Computed values

r2SCAN+rVV10//rev-vdW-DF2 predicts that the reaction CCCHCHCHO* → CCCHCCHO* + H* on Cu(111) (remark: not checked against measurements) has a reaction energy with each species adsorbed separately of 0.16 eV.
rev-vdW-DF2 gives one Mo atom on free-standing monolayer 1H-TaS2 with two S vacancies, one in each face and as close as they can be (where it lands) (remark: the same calculation in r2SCAN+rVV10 missed its lab check) a distance of the atom from the monolayer mid-plane of 1.48 Å.
HSE06-D3(BJ)//r2SCAN+rVV10 gives HfCl4 adsorbed on a full inhibitor layer of butylphosphonic acid (bound by BuPO3H2 + OH* → PC4H10O3* + H2O; 3.3 per nm²), less one molecule per cell, on amorphous HfO$_{2}$ with 6.7 OH per 100 Å² of surface (in-plane cell area 1.19 nm²) (remark: not checked against measurements; includes a rearrangement of the surface; one patch of a glass that a learned potential made) an adsorption energy for molecular (undissociated) adsorption, negative if favorable of -1.96 eV.
HSE06 predicts that H interstitial in amorphous In-Zn-O (In:Zn = 1:3) (site mean) (remark: a learned potential made the glass; not checked against measurements; leaves out levels buried in the valence band, so may be too shallow; some of its traps are shallow in r2SCAN, and may ionise in a larger cell) has a filled Kohn-Sham defect level relative to the conduction band minimum (charge -1, as a hydroxyl beside two trapped electrons) of -0.39 eV.
r2SCAN+rVV10 gives the reaction (O)2Hf(NEtMe)2* + H2O → (O)2Hf(NEtMe)(OH)* + HNEtMe (co-reactant's ligand exchange; following O-H* + Hf(NEtMe)4 → O-Hf(NEtMe)3* + HNEtMe and then O-H* + O-Hf(NEtMe)3* → (O)2Hf(NEtMe)2* + HNEtMe; the grafted Hf is bonded to two O of the surface) on amorphous SiO2 with 4.1 OH per nm² (1.45 nm² cell) (remark: not checked against measurements; one patch of a glass that a learned potential made; the reference surface relaxed to a lower form) an E$_{ads}$ of the unreacted molecule (negative = bound) of -0.91 eV, a net reaction energy including product desorption, from separated reactants to separated products of -0.30 eV, an E$_{rxn}$ at the most stable site found (separated products vs. separated reactants) of -0.41 eV, a reaction energy to the adsorbed product state, referenced to the separated reactants, before desorption of -1.46 eV and a desorption energy of the gaseous product of 1.17 eV.
optB88-vdW//rev-vdW-DF2 gives the surface reaction CCC_ads → C2_ads + C$_{ads}$ at the Al/Ir-terminated (110) surface of IrAl (remark: not checked against measurements) a reaction energy with each species adsorbed separately of -0.20 eV.
r2SCAN ΔSCF predicts that a Si$_{Ga}$ center in monoclinic gallium(III) oxide (charge +1, on the Ga site with 4 O at 1.84 to 1.87 Å, atom: O with 1 Si at 1.66 Å and 1 Ga at 2.07 Å, 1.7 Å from the defect) (remark: such values missed their lab check) has an O 1s core-level shift relative to the same site in the perfect crystal of 0.71 eV, a ΔE$_{B}$(O 1s) relative to the perfect-crystal O site average of 0.81 eV, an initial-state term of ΔE$_{B}$(O 1s) (defective minus perfect crystal, same site) of 0.40 eV and a screening contribution to the O 1s binding-energy shift with respect to the corresponding site in the pristine crystal of 0.31 eV.
TASK predicts that V_O with added S near the a-Al$_{2}$O$_{3}$/a-InGa$_{3}$Zn$_{2}$O$_{8}$ interface (depth in a-InGa$_{3}$Zn$_{2}$O$_{8}$ = 0.3 Å, relative to interface 1) (remark: one site in one model; one charge is only metastable; the glass itself may hold the carrier; includes a wider rearrangement of the stack; the same calculation in HSE06 missed its lab check) has an E(+1/0) − E$_{V}$, with E$_{V}$ of amorphous InGa$_{3}$Zn$_{2}$O$_{8}$ of -0.43 eV.
ωB97M-V//ωB97X-D3(BJ) predicts that the protonolysis reaction MoCl$_{5}$ + CH$_{3}$CH(CH$_{3}$)OH → Mo(CH$_{3}$CH(CH$_{3}$)O)Cl$_{4}$ + HCl in the gas phase (remark: this method missed its lab check on activation energies) has an activation enthalpy at 298 K relative to the separated reactants on the doublet surface of -10.3 kJ/mol.
r2SCAN+rVV10//rev-vdW-DF2 gives the reaction MeCpH* → (MeCp)* + H* on Ir(211) (MeCpH: 1-methylcyclopentadiene) (remark: not checked against measurements) a reaction energy with each species adsorbed separately of -0.39 eV.
ωB97M-V//ωB97X-D3(BJ) gives the reaction ScHCl$_{2}$(g) → ScHCl(g) + Cl(g) (remark: not checked against measurements) a bond cleavage energy at 0 K of 5.17 eV.
scalar-relativistic r2SCAN predicts that an isolated pair of neutral Ta and Os atoms (lowest electronic state found, the interaction energy over the bare nuclei's repulsion) (remark: not checked against measurements; lacks spin-orbit coupling, which matters here) has a screening function at r = 1.1 Å of 0.00219, a screening function at r = 1.2 Å of 0.00140, a screening function at r = 1.3 Å of 0.000867, a screening function at r = 1.4 Å of 0.000503, a screening function at r = 1.5 Å of 0.000257 and a screening function at r = 1.6 Å of 9.24e-05.